At the MACE-MPA-0 (machine-learned potential) level, NOSc<sub>2</sub>(0 0 1) surface [C2/c, monoclinic] (film 8.9 angstroms in thickness) shows a specific surface energy of 1.17 J m⁻².

According to vdW-DF2, the (100) surface of MnFe7 [I4/mmm] (7.9 Å film) (remark: doubtful: it includes the strain energy of another functional's geometry) has a specific surface energy of 2.21 J m⁻².

According to PET-OMat-S (machine-learned potential), the (11-20) surface of CdS [R3m] (10.3 Å film) has a specific surface energy of 0.33 J m⁻².

At the EAM (force field) level, Co<sub>9</sub>MoTa<sub>2</sub>(0001) surface [P-3m1, trigonal] (film 12.4 angstroms in thickness) shows a specific surface energy of 2.16 J m⁻².

At the PBEsol level, Ga<sub>5</sub>N<sub>2</sub>P<sub>3</sub>(1 0 0) surface [Imm2, orthorhombic] (film 3.6 angstroms in thickness) shows a specific surface energy of 0.64 J m⁻².

According to r2SCAN, the (11-20) surface of SrNbO3 [R-3c] (5.7 Å film) has a specific surface energy of 1.37 J m⁻².

According to PBEsol, MoN<sub>2</sub>Ta(11-20) surface [P-3m1, trigonal] (film 5.7 angstroms in thickness) has a specific surface energy of 2.64 J m⁻².

At the OFR2 level, MgO<sub>3</sub>Zn<sub>2</sub>(11-20) surface [P-3m1, trigonal] (film 9.0 angstroms in thickness) (remark: doubtful: it includes the strain energy of another functional's geometry) shows a specific surface energy of 1.85 J m⁻².